Rb2AgBr3 [No. 62], Pb-for-Ag substitution, substituted fraction x = 1/8 by HSE06 hybrid DFT (remark: doubtful: it includes the strain energy of another functional's geometry) → substitution energy 1.25 eV
Sr2TiRuO6 [No. 225], vanadium-for-Ru substitution, substituted fraction x = 1/4 by r2SCAN meta-GGA → substitution energy -4.87 eV
MAX-phase Mo2GaC, Br-for-C substitution, substituted fraction x = 1/8 by rev-vdW-DF2 (remark: doubtful: it includes the strain energy of another functional's geometry) → substitution energy 4.21 eV
In2Ga3As3Sb2 [No. 8], Ge-for-As substitution (site 1 of 3), substituted fraction x = 1/9 by PET-OMat-S+D3(BJ) (machine-learned potential) → substitution energy 0.65 eV